HfGeTe in #129, (100) slab, thickness t = 3.8 Å by DFT-PBEsol => mean distance to the nearest neighbour 2.714 Å, distance between the film's outermost nuclei 3.535 Å, shortest distance between two atoms 2.485 Å
CaLa4Au5, (110) film, about 10 Å thick ({110} on the underlying cubic axes), with Y for the outermost Ca by DFT-PBEsol => mean distance to the nearest neighbour 3.013 Å, height between the outermost atoms 8.112 Å, distance from a replaced site to the nearest atom of the rest of the film 2.889 Å
Ba2Cu2Cd2S5 in C2/m, (100) surface, 6.6 Å film by DFT-HSE06 => mean distance to the nearest neighbour 2.518 Å, distance between the film's outermost nuclei 4.099 Å, shortest distance between two atoms 2.305 Å
Ru2CuAl6 in #12, (100) slab, thickness t = 4.2 Å by DFT-r2SCAN => mean distance to the nearest neighbour 2.559 Å, distance between the film's outermost nuclei 2.718 Å, shortest distance between two atoms 2.549 Å
FePt2Ni2 in #160, (11-20) slab, thickness t = 5.3 Å by DFT-r2SCAN => mean distance to the nearest neighbour 2.472 Å, distance between the film's outermost nuclei 4.024 Å, shortest distance between two atoms 2.374 Å
PbSnSe2 in #129, (100) slab, thickness t = 6.5 Å by DFT-PBEsol => mean distance to the nearest neighbour 2.710 Å, distance between the film's outermost nuclei 4.166 Å, shortest distance between two atoms 2.556 Å
strontium trisulfide in #41, (010) slab, thickness t = 4.0 Å by DFT-HSE06 => mean distance to the nearest neighbour 2.304 Å, distance between the film's outermost nuclei 2.579 Å, shortest distance between two atoms 2.078 Å
Ta3Mo5 in I4mm, (100) surface, 11.2 Å film by DFT-r2SCAN => mean distance to the nearest neighbour 2.696 Å, distance between the film's outermost nuclei 9.116 Å, shortest distance between two atoms 2.643 Å
Ni6SiS2 in #107, (100) slab, thickness t = 3.5 Å by DFT-r2SCAN => mean distance to the nearest neighbour 2.205 Å, distance between the film's outermost nuclei 3.002 Å, shortest distance between two atoms 2.136 Å
TaPtAl in #216, (110) slab, thickness t = 6.4 Å by DFT-r2SCAN => mean distance to the nearest neighbour 2.535 Å, distance between the film's outermost nuclei 4.205 Å, shortest distance between two atoms 2.467 Å
TiNbWAl in #216, (110) slab, thickness t = 11.2 Å by DFT-r2SCAN => mean distance to the nearest neighbour 2.713 Å, distance between the film's outermost nuclei 9.126 Å, shortest distance between two atoms 2.625 Å
ordered Sn0.5Ge0.25Si0.25O2 in #44, (100) slab, thickness t = 9.7 Å by DFT-HSE06 => mean distance to the nearest neighbour 1.820 Å, distance between the film's outermost nuclei 9.135 Å, shortest distance between two atoms 1.623 Å
NbGeAs in P4/nmm, (100) surface, 7.1 Å film by DFT-r2SCAN => mean distance to the nearest neighbour 2.609 Å, distance between the film's outermost nuclei 5.599 Å, shortest distance between two atoms 2.574 Å
WTiO4, (110) thin film, t_film ≈ 7 Å, surface ∥ parent {100}_tet, Se replacing the outermost O by DFT-PBEsol => mean distance to the nearest neighbour 2.003 Å, height between the outermost atoms 8.386 Å, distance from a replaced site to the nearest atom of the rest of the film 2.379 Å
Ir3Co in P-6m2, (11-20) surface, 8.1 Å film by DFT-PBEsol => mean distance to the nearest neighbour 2.504 Å, distance between the film's outermost nuclei 6.497 Å, shortest distance between two atoms 2.438 Å
Cu2GeO3 in Cc, (010) surface, 10.6 Å film by DFT-HSE06 => mean distance to the nearest neighbour 1.789 Å, distance between the film's outermost nuclei 9.595 Å, shortest distance between two atoms 1.688 Å
AgCu5 in #65, (010) slab, thickness t = 21.9 Å by DFT-r2SCAN => mean distance to the nearest neighbour 2.550 Å, distance between the film's outermost nuclei 20.09 Å, shortest distance between two atoms 2.503 Å
Mg3ScNi4 in #123, (110) slab, thickness t = 4.4 Å by DFT-r2SCAN => mean distance to the nearest neighbour 2.494 Å, distance between the film's outermost nuclei 3.139 Å, shortest distance between two atoms 2.469 Å
Cs2AuCuSe2 in C2/m, (010) surface, 5.4 Å film by DFT-HSE06 => mean distance to the nearest neighbour 2.700 Å, distance between the film's outermost nuclei 3.908 Å, shortest distance between two atoms 2.289 Å
MoPt2Ag in #123, (110) slab, thickness t = 3.9 Å by DFT-r2SCAN => mean distance to the nearest neighbour 2.642 Å, distance between the film's outermost nuclei 2.013 Å, shortest distance between two atoms 2.578 Å
LiCo6Ge6 in #191, (10-11) slab, thickness t = 3.7 Å by DFT-PBEsol => mean distance to the nearest neighbour 2.299 Å, distance between the film's outermost nuclei 4.181 Å, shortest distance between two atoms 2.249 Å
HfTa4Si3 in #140, (101) slab, thickness t = 9.0 Å by DFT-r2SCAN => mean distance to the nearest neighbour 2.591 Å, distance between the film's outermost nuclei 7.377 Å, shortest distance between two atoms 2.495 Å
La2Rh in #166, (11-20) slab, thickness t = 8.5 Å by DFT-r2SCAN => mean distance to the nearest neighbour 2.741 Å, distance between the film's outermost nuclei 6.135 Å, shortest distance between two atoms 2.718 Å
Ir3Cu2 in #166, (10-11) slab, thickness t = 9.2 Å by DFT-r2SCAN => mean distance to the nearest neighbour 2.544 Å, distance between the film's outermost nuclei 8.218 Å, shortest distance between two atoms 2.497 Å
Au5Ag2 in #15, (100) slab, thickness t = 12.8 Å by DFT-r2SCAN => mean distance to the nearest neighbour 2.818 Å, distance between the film's outermost nuclei 11.59 Å, shortest distance between two atoms 2.759 Å
Y2CuGa, (110) thin film, thickness ≈ 7 Å, In substituted for the outermost Ga by DFT-PBEsol => mean distance to the nearest neighbour 2.932 Å, height between the outermost atoms 5.634 Å, distance from a replaced site to the nearest atom of the rest of the film 3.069 Å
MnPdO4 in #12, freestanding sheet, thickness 1 layer by r2SCAN+rVV10 (remark: not the ground state) => mean distance to the nearest neighbour 1.921 Å, height between the outermost atoms 1.967 Å, lattice constant a 2.927 Å, lattice constant b 5.108 Å
Sr5Si4, (010) thin film, thickness ≈ 7 Å, Ca substituted for the outermost Sr by DFT-PBEsol => mean distance to the nearest neighbour 2.830 Å, height between the outermost atoms 4.643 Å, distance from a replaced site to the nearest atom of the rest of the film 3.100 Å
iridium oxide, (100) thin film, thickness ≈ 9 Å, Se substituted for the outermost O by DFT-PBEsol => mean distance to the nearest neighbour 2.017 Å, height between the outermost atoms 9.761 Å, distance from a replaced site to the nearest atom of the rest of the film 2.295 Å
WRh3 in #59, (100) slab, thickness t = 6.5 Å by DFT-r2SCAN => mean distance to the nearest neighbour 2.604 Å, distance between the film's outermost nuclei 4.372 Å, shortest distance between two atoms 2.567 Å
L12 TiPt3 in Pm-3m, (311) surface, 5.9 Å film by DFT-r2SCAN => mean distance to the nearest neighbour 2.583 Å, distance between the film's outermost nuclei 4.556 Å, shortest distance between two atoms 2.388 Å
BaAg2Ge2, (100) thin film, thickness ≈ 9 Å, Cu substituted for the outermost Ag by DFT-PBEsol => mean distance to the nearest neighbour 2.658 Å, height between the outermost atoms 6.840 Å, distance from a replaced site to the nearest atom of the rest of the film 2.427 Å